Calculated properties

Q: What does DFT (LDA) give for orthorhombic Co3Pt3Ni2 in Fmmm, orthorhombic (remark: doubtful: it includes the strain energy of another functional's geometry)?
A: The alloy formation enthalpy from the Pm-3m parent compounds Co3Ni and Pt3Ni is 3.64 meV per atom.